tetragonal ZrTiPd in #129, -0.8% biaxial strain in the (001) plane / EAM (force field) (remark: doubtful: it relaxed to a cell whose proportions differ from the given one's by over 8%) / total energy per atom referenced to zero strain 0.260 meV atom⁻¹ / average of the two in-plane principal stresses (tension taken as positive) -0.262 GPa
InGaPoSe2 in Cc / r²SCAN / B$_{0}$ 20 GPa
hexagonal CsCuTe in #194 / PBEsol+U / mean atomic volume 34 Å^3/atom
monoclinic BaPbCdO$_{2}$Br$_{2}$ in #8 / HSE / computed minimum direct band gap 3.786 eV
trigonal Ti$_{3}$WAl$_{2}$ in #164 / HSE / B$_{0}$ 158 GPa
rhombohedral BSe in #166, on the lattice of BS / HSE06+D3(BJ) / computed minimum direct band gap 4.439 eV
CaPbTi2O6 in Amm2 / r²SCAN / unit-cell edge length a 3.771 Å / b lattice parameter 7.574 Å / crystal density 5.739 g cm⁻³ / mean nearest-neighbour (NN) spacing 1.964 Å
Ca2Ag6AlGa3 in P-6m2 / r²SCAN / minimum optical phonon frequency ω$_{min}$ at the Γ point (imaginary modes negative) 43.33 cm⁻¹